Calculated properties

| Formula | Symmetry | Theory | Result |
|---|---|---|---|
| K4AuOBr | Cmcm | r2SCAN+rVV10 | nearest neighbours (K–O) 2.55 Å; nearest neighbours (K–Br) 3.29 Å; nearest neighbours (K–Au) 3.31 Å |
| Mg3Pd2PtGa3 | P-62m | DFT-r2SCAN | nearest neighbours (Pd–Ga) 2.56 Å; nearest neighbours (Pt–Ga) 2.58 Å; nearest neighbours (Mg–Pt) 2.77 Å |
| RbYCl4 | C2/c | r2SCAN+rVV10 | nearest neighbours (Y–Cl) 2.53 Å; nearest neighbours (Rb–Cl) 3.19 Å |
| Hf3TaRu4 | P4/mmm | DFT-r2SCAN | nearest neighbours (Ta–Ru) 2.74 Å; nearest neighbours (Hf–Ru) 2.78 Å |
| Gd2YMg3AgAu2 | Amm2 | DFT-r2SCAN | nearest neighbours (Mg–Ag) 2.78 Å; nearest neighbours (Mg–Au) 2.94 Å; nearest neighbours (Y–Au) 3.07 Å; nearest neighbours (Gd–Au) 3.08 Å |
| CuAu | I41/amd | DFT-r2SCAN | nearest neighbours (Cu–Au) 2.69 Å |
| Mg2ZrRh3 | P-3m1 | DFT-r2SCAN | nearest neighbours (Zr–Rh) 2.64 Å; nearest neighbours (Mg–Rh) 2.65 Å |
| Ca4ScMg5 | P4/mmm | DFT-r2SCAN | nearest neighbours (Sc–Mg) 3.17 Å; nearest neighbours (Ca–Mg) 3.42 Å |
| LaZrPd4Al2 | P-6m2 | DFT-r2SCAN | nearest neighbours (Pd–Al) 2.59 Å; nearest neighbours (Zr–Pd) 2.80 Å; nearest neighbours (La–Pd) 3.08 Å |
| AsP2BrO8 | C2/m | DFT-r2SCAN | nearest neighbours (P–O) 1.49 Å; nearest neighbours (As–O) 1.80 Å; nearest neighbours (Br–O) 2.03 Å |
| BiCu3O2(SeO3)2Cl | Pmmn | r2SCAN+U+rVV10 | nearest neighbours (Se–O) 1.69 Å; nearest neighbours (Cu–O) 1.92 Å; nearest neighbours (Bi–O) 2.26 Å; nearest neighbours (Cu–Cl) 3.05 Å |
| Ca2Au3InGe4 | P-4m2 | DFT-r2SCAN | nearest neighbours (Au–Ge) 2.47 Å; nearest neighbours (In–Ge) 2.73 Å; nearest neighbours (Ca–Au) 3.27 Å |
| C15H23NO5 | P1 | r2SCAN+rVV10 | nearest neighbours (H–N) 1.01 Å; nearest neighbours (C–H) 1.08 Å; nearest neighbours (C–O) 1.22 Å; nearest neighbours (C–C) 1.35 Å |
| Ag2ZrF7 | C2/c | DFT-r2SCAN | nearest neighbours (Zr–F) 2.05 Å; nearest neighbours (Ag–F) 2.16 Å |
| NaBa3Y3Si6O20 | Ama2 | DFT-r2SCAN | nearest neighbours (Si–O) 1.58 Å; nearest neighbours (Y–O) 2.24 Å; nearest neighbours (Na–O) 2.35 Å; nearest neighbours (Ba–O) 2.63 Å |
| TaCoP | P21/m | DFT-r2SCAN | nearest neighbours (Co–P) 2.23 Å; nearest neighbours (Ta–P) 2.41 Å |